Simulation summary

Crystal, Symmetry, Case, Functional, Remark, Result
wurtzite GaN with 8.33% Ca and 8.33% Ti on the cation sublattice, -, "(0001) thin film, +2% epitaxial strain, one Ga₄₀Ca₄Ti₄N₄₈ SQS supercell, lowest unconstrained path found for ferroelectric switching of 48 f.u.", r2SCAN+rVV10, not checked against measurements, energy barrier for polarization reversal 84.0 meV per formula unit
In-Ga-O in the amorphous phase (In:Ga at. ratio 1:1), -, "O atom (bonded to 3 Ga; 2.47 Å from the defect) at an O vacancy with one H 2.1 Å away (charge -1; as H on metal; the missing O was bonded to 3 Ga; the metals nearest to the vacant site are Ga at 1.7 Å, In at 1.7 Å, Ga at 2.7 Å, Ga at 3.3 Å and Ga at 3.4 Å)", HSE06 on r2SCAN geometries, "such values missed their lab check; a learned potential made the glass; metals trap two of the electrons, and in HSE06 such forms are almost never as stable as charge +1; includes a lasting rearrangement of the glass", ¹⁷O QCC (C_Q) 6.48 MHz
homogeneous gas-phase protolytic reaction between In(CH₃O)Cl₂ and CH₃OH producing In(CH₃O)₂Cl and HCl, -, -, ωB97M-V//ωB97X-D3(BJ), -, molar reaction enthalpy ΔrH at T = 298 K 84.8 kJ mol⁻¹; molar Gibbs energy change on reaction at 100 °C and a pressure of 1 bar 91.3 kJ mol⁻¹; molar Gibbs energy change on reaction at 200 °C and a pressure of 1 bar 93.5 kJ mol⁻¹; molar Gibbs energy change on reaction at 300 °C and a pressure of 1 bar 95.7 kJ mol⁻¹; molar Gibbs energy change on reaction at 400 °C and a pressure of 1 bar 97.8 kJ mol⁻¹
diamond cubic elemental silicon, -, "Se at a substitutional site complexed with Al at a substitutional site, charge 0, spin 1/2, about C3v symmetry, nucleus: Si with 4 Si at 2.36 Å, 3.7 Å from the atom with the most spin, mean of 6 alike", r2SCAN on HSE06 geometries, probably depends on the cell's size, net spin within the atom's Voronoi cell 0.013 electrons
gallium aluminum phosphide Ga₃AlP₄, "P-43m, no. 215", "Sn-for-Ga substitution, ordered structure, atoms exchanged with the bulk elements", hybrid DFT (HSE06), not checked against measurements, E_form (EF at midgap) 1.27 eV; equilibrium charge state for a mid-gap Fermi level 1 e; defect formation energy of the +1 charge state for EF at the valence band edge 0.13 eV; defect formation energy of the 0 charge state for EF at the valence band edge 2.27 eV
"acid-promoted Si-C bond cleavage of Si(OH)₃-C₂H₅ by H₃O⁺ in aqueous solution, a cluster model for as-deposited and plasma-treated low-k dielectrics", -, "microsolvated by 3 additional H2O, c(etchant) = 1 mol/L, dissociative path", B3LYP-D4/C-PCM, "this method missed its lab check; probably too high, as the hydronium must stay beside the bond", ΔG at 25 °C from the lower to the upper of the two points defining the ωB97M-V barrier 167.7 kJ mol⁻¹
HfZrO₄ (hafnium zirconate), "Pc, no. 7", "interstitial H atom complexed with a Sc-for-Hf substitution, polar orthorhombic phase, Hf and Zr in alternate (001) planes, charge +1, spin 1/2, about C1 symmetry, nucleus: Hf with 7 O at 2.02 to 2.26 Å, 2.26 Å from the atom with the most spin", PBEsol on HSE06 geometries, -, net spin within the atom's Voronoi cell -0.009 electrons
antipolar o-HfO₂ (Pbca) with uncompensated V_O on 3.12% of O sites, -, "in-plane lattice fixed to that of the (111)-oriented polar phase under 0% biaxial strain, own lowest-energy orientation, Hf₃₂O₆₂ supercell", DFT (LDA), not checked against measurements, relative energy with respect to the ferroelectric Pca2_1 film -19.6 meV per formula unit
amorphous In-Ga oxide (In:Ga = 1:2), -, "Ga atom (bonded to 4 O; 3.61 Å from the defect) at interstitial H (charge -1; as H on metal; nearest metals Ga at 1.8 Å, In at 2.0 Å, In at 2.1 Å, Ga at 3.0 Å and Ga at 3.6 Å)", LAK on r2SCAN geometries, such values missed their lab check; a learned potential made the glass; usually not the lowest form at this charge, ⁷¹Ga C_Q -15.9 MHz
wurtzite GaN, P63mc, "Sc on Ga's site next to a vacancy of N, charge -1, spin 1, about Cs symmetry, nucleus: Ga with 4 N at 1.92 to 1.95 Å, 5.42 Å from the atom with the most spin, mean of 2 alike", hybrid DFT (HSE06), the ground state is unsure, ⁶⁹Ga quadrupolar coupling constant CQ -5.68 MHz; EFG asymmetry (Vxx − Vyy)/Vzz 0.46; net spin within the atom's Voronoi cell 0.010 electrons; atomic s spin population ρs (PAW sphere) 0.004 electrons; p contribution to the site's PAW-sphere spin magnetisation 0.005 electrons; Nd↑ − Nd↓ in the atom's PAW sphere 0.001 electrons
amorphous Mo₂C with one Mo atom replaced by Nb, -, averaged over sites, DFT (r2SCAN), not checked against measurements; a learned potential made the glass; sites were chosen for an easy hop of the host's atom, "binding energy of the solute–V_Mo pair at neighbouring sites (positive = bound) 0.13 eV; migration barrier into a neighboring Mo vacancy 0.82 eV; ΔQ relative to Mo self-diffusion (ΔEm − Eb, vacancy mechanism, Eb > 0 for attraction) -0.36 eV"
wurtzite aluminium nitride, -, "Zn-for-Al substitution complexed with a Ge-for-Al substitution, ground-state configuration in each charge state", hybrid DFT (HSE06), the pair may not be bound; not checked against measurements, "thermodynamic transition level ε(0/-2) relative to the valence band maximum at a hydrostatic volumetric strain of -1.5% 5.278 eV; thermodynamic transition level ε(0/-2) relative to the valence band maximum at a hydrostatic volumetric strain of +1.5% 5.093 eV; CTL (0/-2) referenced to the valence band edge, -2% in-plane biaxial strain on (001) 5.422 eV; CTL (0/-2) referenced to the valence band edge, +2% in-plane biaxial strain on (001) 4.910 eV; thermodynamic transition level (0/-2) relative to the valence band maximum, uniaxial stress along [100] giving -1% strain, energetically preferred orientation 5.232 eV; thermodynamic transition level (0/-2) relative to the valence band maximum, uniaxial stress along [100] giving +1% strain, energetically preferred orientation 5.135 eV"
m-hafnium(IV) oxide, -, "La-for-Hf substitution complexed with a C-for-O substitution, 4-coordinate O site, mean O–Hf bond length 2.20 Å, spin-only moments 1 μB (charge -2) and 0 μB (charge -3), charge -3 in a higher-lying local minimum", HISS, the pair isn't bound at some charges; such values missed their lab check, "Franck–Condon relaxation energy in charge state -2 after a vertical transition from charge state -3 1.02 eV; Huang–Rhys S of the final charge state -2 after a vertical transition at the geometry of charge state -3 30; accepting-mode phonon energy ħΩ for charge state -2, along the -2/-3 configuration coordinate 27 meV; Franck–Condon relaxation energy in charge state -3 after a vertical transition from charge state -2 0.99 eV; Huang–Rhys S of the final charge state -3 after a vertical transition at the geometry of charge state -2 29; accepting-mode phonon energy ħΩ for charge state -3, along the -2/-3 configuration coordinate 28 meV"
surface step acac* + HI* → Hacac* + I* on Cu(111), -, "Hacac: acetylacetone (enol), acac: acetylacetonate", r2SCAN+rVV10//rev-vdW-DF2, not checked against measurements, energy of reaction with all species adsorbed separately -1.65 eV
quartz (silicon(IV) oxide), "P3₂21, no. 154", "interstitial Na atom complexed with a Ga-for-Si substitution, charge +1, spin 1/2, about C1 symmetry, nucleus: Na with 6 O at 2.18 to 2.58 Å, part of the defect, 3.47 Å from the atom with the most spin", DD-PBE0 on HSE06 geometries, "HSE06, which gave the structure, may spread the hole too far; the isotropic part lacks core polarization", a_iso(²³Na) 0.00 MHz; ²³Na dipolar hyperfine coupling T (A∥ = a_iso + 2T) 0.43 MHz
HBr adsorbate on Si-terminated Mo₃Si(110) bearing 7.4 Br atoms nm⁻², -, periodic surface cell of 1.35 square nanometres, r2SCAN+rVV10//rev-vdW-DF2, the same calculation in rev-vdW-DF2 missed its lab check on clean surfaces; an adsorbed state may be short-lived; it binds differently on the clean surface, ΔΔE_ads vs. clean surface (positive = weaker binding) 0.11 eV
orthorhombic Hf₀.₅Zr₀.₅O₂(100)/amorphous SiO₂ stack, -, Hf atom (bonded to 6 O at 1.92 to 2.62 Å; 2.4 Å from the defect's centre; 1.3 Å into the orthorhombic Hf0.5Zr0.5O2 from the interface) at an O vacancy (charge -2; 3.0 Å into the orthorhombic Hf0.5Zr0.5O2 from the interface) in a stack, HSE06 ΔSCF, atoms' shifts narrowly missed their lab check; one small model of the interface; the alloy is an ordered stand-in; the frozen core made Hf's shifts 21% too large in test molecules, Hf 4f XPS shift relative to the mean line of pristine orthorhombic Hf₀.₅Zr₀.₅O₂ -1.60 eV
decomposition of Ni(PF₃)₄* to Ni(PF₃)₃* + PF₃* on PF₃-covered Al/Ni-terminated NiAl(110) at 1.8 PF₃/nm², -, periodic surface cell of 1.64 square nanometres, harmonic transition-state theory on rev-vdW-DF2, "this method missed its lab check on clean surfaces' barriers; may be too fast, as any rise to the separated fragments isn't counted", log10 of the forward rate constant in s⁻¹ at 200 °C 1.0; log10 of the forward rate constant in s⁻¹ at 300 °C 3.3; log10 of the forward rate constant in s⁻¹ at 400 °C 4.9; log10 of the unblocked reaction probability per gas-surface encounter at 300 °C (no blocking by the layer) -9.2
InGaZnO₄ (indium gallium zinc oxide), "P2/m, no. 10", "Mg-for-Zn substitution complexed with a Li-for-Zn substitution, Ga and Zn ordered in rows, charge +1, spin 1, about Cs symmetry, nucleus: Li with 4 O at 1.92 to 1.99 Å, part of the defect, 1.99 Å from the atom with the most spin", hybrid DFT (HSE06), -, A(⁷Li) principal value (smallest in magnitude) -0.80 MHz; intermediate-magnitude principal value of the ⁷Li hyperfine tensor -3.62 MHz; ⁷Li A-tensor eigenvalue with the largest absolute value -5.54 MHz
"Al(N(CH₃)₂)2 adsorbed on a (10-11)-oriented, aluminum-terminated Ni₂Al₃ substrate", -, -, rev-vdW-DF2, -, shortest Al(adsorbate)–Al(surface) bond length 2.45 Å; smallest bond length between Al of the adsorbate and Ni of the surface 2.69 Å; smallest bond length between N of the adsorbate and Al of the surface 2.09 Å; Al-N bond length of the adsorbed species 1.94 Å; C-N bond length of the adsorbed species 1.48 Å
reaction Ru(EtCp)(dmpd)* → Ru(dmpd)* + (EtCp)* on Ru(10-15) precovered with 1.2 (EtCp) per nm², -, "1.69 nm² cell, dmpd: 2,4-dimethylpentadienyl", rev-vdW-DF2, "this method missed its lab check on clean surfaces' barriers; the barrier may be far too high, as the path may not begin at the reactant's lowest pose; the saddle is mainly another motion than the bond's breaking; the clean surface's value is doubtful; it binds differently on the clean surface", difference in gas-referenced transition-state energy between the covered and clean surfaces (covered − clean) 1.51 eV
amorphous phase of In-Ga-Zn-O with 1:2:1 cation stoichiometry, -, "O atom (bonded to 2 Ga and 2 Zn; to 2 Ga and 1 Zn without the defect; 3.66 Å from the defect) at an O vacancy holding one H (charge -1; as H on metal; the missing O was bonded to 1 In and 2 Ga; nearest metals Ga at 1.7 Å, Ga at 2.1 Å, Ga at 2.5 Å, In at 3.2 Å and In at 3.4 Å)", HSE06 on r2SCAN geometries, "such values missed their lab check; a learned potential made the glass; metals trap two of the electrons, and in HSE06 such forms are almost never as stable as charge +1; includes a lasting rearrangement of the glass", ¹⁷O QCC (C_Q) 2.58 MHz
GaSb, F-43m, "under a constant hydrostatic tension of 2 GPa, in tension along [111], other stresses relaxed, stress and strain counted from the hydrostatic state", DFT (PBEsol), -, true tensile stress σ at ε = 15% 7.48 GPa; true tensile stress σ at ε = 16.2% 7.37 GPa; true tensile stress σ at ε = 17.5% 7.06 GPa
interstitial O in amorphous In-Zn oxide (In:Zn = 1:1), -, "at a site where it rests at charge 0 as a peroxide ion, with O bonded to Zn at 1.96 Å, Zn at 2.09 Å, and O bonded to Zn at 2.06 Å, In at 2.13 Å, Fermi level at the conduction band minimum, against ½O2", DFT (r2SCAN), "a learned potential made the glass; not checked against measurements, and a related check on crystals missed; one site in one model", E_f (q = 0) 0.79 eV; E_f (q = -2) 0.10 eV